Simulation summary

t-zirconium dioxide, under an applied pressure of 2.5 GPa
functional: DFT-PBEsol
ΔV/V: -1.279 %

Ti$_{2}$CoAl$_{3}$ in No. 99, under an applied pressure of 2.5 GPa
functional: DFT-PBEsol
ΔV/V: -1.867 %

TaWAs$_{2}$Cl$_{2}$ in No. 187, under an applied pressure of 6 GPa
functional: PBE+D3(BJ)
ΔV/V: -7.713 %

PbVN$_{2}$ in No. 166, under an applied pressure of 12 GPa
functional: DFT-PBEsol
ΔV/V: -6.986 %